At the vdW-DF2 level, BaSrPt2Ni2 (space group Imm2) shows a N(E) within ~0.4 eV of E_F of 0.767 states/eV per atom and an energy of mixing ΔE_mix (reference states: SrPtNi and BaPtNi, both in space group Imma) of 15.51 meV per atom. According to DFT-r2SCAN, half-Heusler HfRuSb has a N(E) within ~0.4 eV of E_F of 0.994 states/eV per atom. According to r2SCAN+SOC, tetragonal ZrTi2CdIn2 (space group I4/mmm) (keeping the ZrTi2ZnIn2 lattice) has a N(E) within ~0.4 eV of E_F of 0.786 states/eV per atom. According to vdW-DF2, orthorhombic Cd3Y6Al2In (space group Immm) has a N(E) within ~0.4 eV of E_F of 0.715 states/eV per atom. At the DFT-r2SCAN level, tetragonal Ag2AuIn (space group P4/mmm) shows a N(E) within ~0.4 eV of E_F of 0.287 states/eV per atom and a Γ-point frequency of the computational cell's topmost phonon branch of 155.9 cm^-1. According to DFT-HSE06, MnFe2Al3 (space group Cmmm) (on the lattice of MnFe2Ga3) has a N(E) within ~0.4 eV of E_F of 0.311 states/eV per atom and a maximum site-projected spin moment of 3.706 Bohr magnetons. According to DFT (LDA), monoclinic Lu2InSn3O6 (space group C2/m) has a N(E) within ~0.4 eV of E_F of 0.132 states/eV per atom. At the DFT-HSE06 level, orthorhombic In7N3As3Sb (space group Imm2) (-1.6% [001] uniaxial strain) shows a N(E) within ~0.4 eV of E_F of 0.081 states/eV per atom, a ΔE vs. the undeformed cell of 0.819 meV per atom and a longitudinal stress in uniaxial tension (+) or compression (−) of -0.498 GPa. According to r2SCAN+SOC, trigonal Ti3Al3Si2C4 (space group P-3m1) has a N(E) within ~0.4 eV of E_F of 0.241 states/eV per atom. According to DFT-PBEsol, tetragonal VCo3Al2 (space group P4/mmm) has a N(E) within ~0.4 eV of E_F of 0.786 states/eV per atom, an electron spin polarization in an energy window around E_F of 38.34 %, a Γ-point frequency of the computational cell's topmost phonon branch of 380.4 cm^-1 and a maximum site-projected spin moment of 0.698 Bohr magnetons. According to optB88-vdW, tetragonal NiCoS2 (space group P-4m2) (+0.5% [100] uniaxial strain) has a N(E) within ~0.4 eV of E_F of 1.037 states/eV per atom and a maximum site-projected spin moment of 1.262 Bohr magnetons. At the DFT-PBEsol level, SrGe (space group P21/m) shows a N(E) within ~0.4 eV of E_F of 0.426 states/eV per atom. According to DFT-PBEsol, ZrVGe (space group I4/mmm) has a N(E) within ~0.4 eV of E_F of 0.637 states/eV per atom. At the DFT-r2SCAN level, trigonal Au9CdIn2 (space group P-3m1) shows a N(E) within ~0.4 eV of E_F of 0.295 states/eV per atom. According to rVV10, trigonal WMo2O8 (space group P-3m1) (ε_biax = -3% in the (0001) plane) has a N(E) within ~0.4 eV of E_F of 0.268 states/eV per atom, a ΔE vs. the undeformed cell of 12.05 meV per atom and an average of the two in-plane principal stresses (tension taken as positive) of -4.078 GPa. At the DFT-r2SCAN level, orthorhombic Ta2WAl9 (space group Fmmm) shows a N(E) within ~0.4 eV of E_F of 0.293 states/eV per atom. According to DFT-HSE06, tetragonal SrMg6Ga2 (space group P4/mmm) has a N(E) within ~0.4 eV of E_F of 0.320 states/eV per atom. At the DFT (LDA) level, monoclinic Zn2Sn2AsBi3 (space group C2) shows a N(E) within ~0.4 eV of E_F of 0.090 states/eV per atom and a Γ-point frequency of the computational cell's topmost phonon branch of 238.4 cm^-1. At the DFT-r2SCAN level, Ba3Lu2O7 (space group I4/mmm) (at 12 GPa) shows a N(E) within ~0.4 eV of E_F of 0.638 states/eV per atom. According to DFT-PBEsol, orthorhombic YPdHgGe2 (space group F222) has a N(E) within ~0.4 eV of E_F of 0.276 states/eV per atom and a Γ-point frequency of the computational cell's topmost phonon branch of 283.0 cm^-1. According to DFT-HSE06, Ti2ZnN (space group Cmcm) has a N(E) within ~0.4 eV of E_F of 0.386 states/eV per atom. According to TM, monoclinic La2ZnHgHf2As6 (space group Pm) has a N(E) within ~0.4 eV of E_F of 0.154 states/eV per atom. According to DFT-PBEsol, orthorhombic Mn2Mo (space group Fmmm) has a N(E) within ~0.4 eV of E_F of 1.508 states/eV per atom, an electron spin polarization in an energy window around E_F of 55.76 % and a maximum site-projected spin moment of 1.330 Bohr magnetons. At the HISS level, orthorhombic Zn2Hf2BiSb (space group Imma) shows a N(E) within ~0.4 eV of E_F of 0.310 states/eV per atom and an energy of mixing ΔE_mix (reference states: ZnHfBi and ZnHfSb, both in space group P4/nmm) of 5.601 meV per atom.